crystal; case; method; Δμz per cell (surface with adsorbed products − initial surface, z pointing out of the surface) [e Å]
(2×1)-reconstructed Si(100) surface with each dimer atom capped by a single Cl; "etch step (*Si)2(*SiCl)SnCl + Cl2(g) → (*Si)(*SiCl)SnCl2 + *SiCl (Cl2 breaking the Sn-Si back bond; Sn in place of the reacting Si atom), 1.18 nm² surface cell"; r2SCAN+rVV10; -0.16